DFT results

At the DFT (PBEsol) level, a slab cut parallel to the (001) plane of La3Y2Au3 (with a thickness of about 11 Å, orientation given in the ordered crystal's own axes) shows a lattice constant a of 3.702 Å, a b of 5.322 Å, a mean NN distance of 2.974 Å and a thickness d from the bottommost to the topmost atom of 9.840 Å. At the DFT (PBEsol) level, the neutral v(As) defect in Rh2AsBi in P2_1/c (32-site supercell) shows a N(E) within ~0.4 eV of E_F of 0.554 states/eV per atom. According to DFT (PBEsol), Ba2NiO4 in I4/mmm has a N(E) within ~0.4 eV of E_F of 0.989 states/eV per atom. According to r²SCAN+rVV10, the Au(Pt) defect (next to 8 Nb and 4 Pt) in Nb2Pt3 in C2/m (1 of 21 replaced) (remark: doubtful: it includes the strain energy of another functional's geometry) has a substitution energy E_sub of 1.0 eV. According to DFT (r2SCAN), the Ge(Al) defect (13-fold site) in Co3CuAl4 in P4/mmm (1 of 16 replaced) (remark: doubtful: the cells may be in different spin or electronic states, so their differences needn't come from the stated change) has a substitution energy E_sub of 0.9 eV. According to DFT (r2SCAN), the Li(Ni) defect (site 2 of 2) in CoNi3Al4 in Pmmm (1 of 12 replaced) has a b of 4.035 Å, a cell parameter along the c axis of 8.084 Å and a ⟨d_NN⟩ (dopant site, 8-fold coordination) of 2.522 Å. At the DD-RSH-CAM level, a neutral Hf vacancy in CuBiHfS4 in Imma (28-atom cell) (remark: doubtful: the moment doesn't fit the electron count, so bands are partly filled on this k-mesh) shows a theoretical largest energy gap near the Fermi level of 0.951 eV, a theoretical HOMO-LUMO gap of 0.000 eV, a net μ_spin per cell of 2.5 μB and a highest spin magnetic moment among all atomic sites of 0.820 μB. According to DFT (PBEsol), Li2SrO2 in P-3m1 has a mean atomic volume of 12 Å^3/atom. At the DFT (r2SCAN) level, MgCd3Zn2Te5Se in Cm shows a mean atomic volume of 32 Å^3/atom. According to DFT (PBEsol), Ga2GeS in I-42d has an average electron effective mass of 0.05 m0. At the HSE12 level, a RhPt5(100) slab in Cmmm (9.7 Å slab) shows a theoretical energy gap of 0.0 eV. At the DFT (r2SCAN) level, the (110) surface of BaAs2Te2Se6 in P-1 (4.3 Å film) shows an E_vac − E_CBM of 3.4 eV. According to hybrid DFT (HSE06), the neutral Al(Co) defect (site 1 of 3) in Co5Ni2Al7 in P-1 (pure-element reservoirs, 28-atom supercell) (remark: doubtful: it includes the strain energy of another functional's geometry) has an E_f of 1.3 eV. At the DFT (LDA) level, Ga substituting for Sn in MnCo2Sn in Fm-3m (25% Ga) shows a N(E) within ~0.4 eV of E_F of 0.558 states/eV per atom, an electron spin polarization in an energy window around E_F of 40.55 %, a net μ_spin per cell of 19.08 μB and a highest spin magnetic moment among all atomic sites of 3.077 μB. According to HSE06+D3, a 2D form of ordered ReS0.5Te1.5 in P-1 (2L) has a theoretical energy gap of 1.3 eV. According to r²SCAN+D3(BJ)-ATM, the Ir(Ge) defect in germanium disulfide (GeS2) in I-42d (with 10% iridium) has a net μ_spin per cell of 1 μB and a highest spin magnetic moment among all atomic sites of 0.405 μB. According to rVV10, the neutral Cd(i) defect in CdSn2S3 in Imm2 (30-site supercell) has a N(E) within ~0.4 eV of E_F of 0.082 states/eV per atom. According to hybrid DFT (HSE06), a SrTeF6(100) slab in C2/m (8.9 Å slab) has a theoretical lowest direct band-gap energy E_dir of 6.218 eV. At the hybrid DFT (HSE06) level, a (001) film of InVO4 (about 7 Å thick) shows a theoretical energy gap of 3.0 eV. At the DFT (r2SCAN) level, the neutral Zn(Mn) defect in MnAuZn2 in I-4m2 (pure-element reservoirs, 32-atom supercell) shows an E_f of 0.4 eV. At the WC level, Zr substituting for Ca in CaMgNiGe2 in I-4m2 (1 in 5) (remark: doubtful: it includes the strain energy of another functional's geometry) shows a substitution energy E_sub of 0.4 eV. At the r²SCAN+SOC level, the I(Se) defect in Cu3SbSe4 in P-43m (1 of 16 replaced) shows a N(E) within ~0.4 eV of E_F of 0.413 states/eV per atom. At the LAK level, Pb4AsI5 in C2/m shows a directional harmonic mean hole mass ⟨1/m_h*⟩⁻¹ of 0.276 m0. At the DFT (r2SCAN) level, Hg3PbTe4 in Pm-3m shows a mean atomic volume of 30 Å^3/atom. According to AM05, Bi substituting for Ir in L12 NbIr3 (1 in 24) (remark: doubtful: it includes the strain energy of another functional's geometry) has a substitution energy E_sub of 3.2 eV. At the hybrid DFT (HSE06) level, a neutral Sc-on-In antisite (site 2 of 2) in RbScIn2Cl6 in R3 (40-atom cell, from the pure elements) (remark: doubtful: it includes the strain energy of another functional's geometry) shows an E_f of -0.9 eV. At the WC level, a Nb6Mo5Mn(001) slab in Immm (20.2 Å slab) shows a work function Φ of 4.2 eV. At the hybrid DFT (HSE06) level, the neutral v(O) defect (next to 5 Mg and 1 Zn) in Mg6CdZnO8 in Cmmm (pure-element reservoirs, 32-atom supercell) (remark: doubtful: it includes the strain energy of another functional's geometry) shows an E_f of 6.2 eV. At the SG4 level, a neutral Ir-on-Ge antisite in CaIr2SiGe in P4/nmm (30-atom cell) shows a N(E) within ~0.4 eV of E_F of 0.418 states/eV per atom. According to DFT (PBEsol), Mn6Ge2P in P-62m (remark: doubtful: it relaxed to a cell whose proportions differ from the given one's by over 8%) has a min. optical phonon freq. at Γ (imag. as negative) of 134.1 1/cm. According to DFT (r2SCAN), a Zr6SiSb2(10-10) slab in P-62m (6.5 Å slab) has a N(E) within ~0.2 eV of E_F of 0.955 states/eV per atom. At the hybrid DFT (HSE06) level, a Pt2PdIn4(10-11) slab in R-3m (7.2 Å slab) shows a theoretical energy gap of 0.0 eV.